First-principles data

Nb<sub>2</sub>Ga in I4/mmm by r2SCAN => density of states within about 0.2 eV of the Fermi energy 0.926 states/eV per atom, ⟨v<sub>F</sub>⟩ 2.767 10⁵ m/s, G<sub>Hill</sub> 66.66 GPa, E<sub>Hill</sub> 176.6 GPa, elastic constant C<sub>11</sub> 242.7 GPa, elastic constant C<sub>12</sub> 147.6 GPa
BaRh<sub>3</sub>Ge<sub>2</sub> in P6/mmm by AM05 (remark: doubtful) => density of states within about 0.2 eV of the Fermi energy 0.266 states/eV per atom